DFT results

According to DD-PBE0 on HSE06 geometries, the complex formed by Ga on the Si site and Cl on the C site in 4H-silicon carbide (4H polytype, charge +1, spin 1/2, on the hexagonal site of C and the hexagonal site of Si, about Cs symmetry, nucleus: Cl with 3 Si at 2.22 to 2.47 Å and 1 Ga at 2.36 Å, part of the defect, 2.47 Å from the atom with the most spin) (remark: the sign means little, as η is near 1) has a ³⁵Cl NQCC of 13.1 MHz.